Simulation summary

compound & symmetry & system & method & result \\
\hline
Mn$_{3}$S$_{2}$Se(010) surface & Immm, no. 71 & film thickness 7.3 Å & LDA & mean distance to the nearest neighbour 2.321 Å; distance between the film's outermost nuclei 5.021 Å; shortest distance between two atoms 2.183 Å \\
magnesium oxide & - & (110) surface slab, thickness of about 10 Å, with substitution of the outermost Mg by Ni & PBEsol & mean distance to the nearest neighbour 2.035 Å; height between the outermost atoms 8.797 Å; distance from a replaced site to the nearest atom of the rest of the film 1.986 Å \\
ZnAuGe$_{2}$(100) surface & Pmn2$_{1}$, no. 31 & film thickness 8.0 Å & PBE & mean distance to the nearest neighbour 2.585 Å; distance between the film's outermost nuclei 6.613 Å; shortest distance between two atoms 2.556 Å \\
PaPt$_{3}$(0001) surface & P6$_{3}$/mmc, no. 194 & film thickness 5.0 Å & r2SCAN & mean distance to the nearest neighbour 2.843 Å; distance between the film's outermost nuclei 2.623 Å; shortest distance between two atoms 2.840 Å \\
TaNbN2 & P-3m1 & (10-10) surface, 5.0 Å film & PBEsol & mean distance to the nearest neighbour 2.105 Å; distance between the film's outermost nuclei 3.783 Å; shortest distance between two atoms 2.073 Å \\
FeCo$_{3}$(110) surface & P4/mmm, no. 123 & film thickness 5.3 Å & PBE & mean distance to the nearest neighbour 2.468 Å; distance between the film's outermost nuclei 3.574 Å; shortest distance between two atoms 2.446 Å \\
beta-cobalt(110) surface & - & film thickness 4.9 Å & PBEsol & mean distance to the nearest neighbour 2.362 Å; distance between the film's outermost nuclei 3.413 Å; shortest distance between two atoms 2.362 Å \\
YScN$_{2}$(010) surface & C2/m, no. 12 & film thickness 5.0 Å & PBE & mean distance to the nearest neighbour 2.166 Å; distance between the film's outermost nuclei 3.292 Å; shortest distance between two atoms 2.038 Å \\